Computed values

rev-vdW-DF2 gives Ru(tmm)(CO)3 adsorbed on Al-terminated RuAl(100) precovered with 16.1 H per nm² (1.61 nm² cell, tmm: trimethylenemethane) a nearest surface Al distance from adsorbate Ru of 2.98 angstrom, a nearest surface Al distance from adsorbate C of 2.02 angstrom, a nearest surface Al distance from adsorbate O of 1.95 angstrom, a max. Ru-C bond length (adsorbate) of 2.33 angstrom, a longest C-C bond length in the adsorbate of 1.49 angstrom and a max. C-O bond length (adsorbate) of 1.20 angstrom.